DFT results

According to r2SCAN, Mo4SeTe7 in P3m1 (+1.5% biaxial strain in the (0001) plane, other dimensions held) has a calculated band gap of 0.32 eV.